1. 3C-silicon carbide [No. 216], (O_C + V_Si) complex, 3C polytype, charge -1, spin 1/2, about Cs symmetry: HSE06 net unpaired spin on all carbon atoms combined 0.95 electrons, net unpaired spin on all oxygen atoms combined 0.00 electrons, net unpaired spin on all silicon atoms combined 0.04 electrons